Simulation summary

## orthorhombic PtPr (Cmcm)
DFT-r2SCAN results
density of states at the Fermi level: 0.64 per eV per atom

## Ba3ZnPu2O9 (P-3m1)
r²SCAN shifted to the HSE06 gap results
long-wavelength refractive index: 2.13
electronic dielectric constant: 4.56
refractive index at a wavelength of 589 nm: 2.21
static electronic birefringence: 0.032
birefringence value (Δn) at λ = 589 nm: 0.038
Abbe's number: 19

## triclinic C8H11CdN9O10 (P-1)
r²SCAN+rVV10 results
occupation n_2p per N atom: 3.2
nitrogen 2p band centre (filled states only, valence band top at zero): -5.87 eV
occupation n_1s per H atom: 0.5
hydrogen 1s band centre (filled states only, valence band top at zero): -7.44 eV

## orthorhombic PdNiBaO4 (Imma)
r²SCAN+U results
T_CW: 7.9 K